r2SCAN, of the electrons alone, at long wavelengths gives defect chalcopyrite HgIn2Te4 in I-4 a n_max − n_min of 0.030 and a refractive index n of 3.117.

r2SCAN, of the electrons alone, at long wavelengths gives orthorhombic ordered Cd0.8Zn0.2S in Cmc21 a n_max − n_min of 0.014 and a refractive index n of 2.329.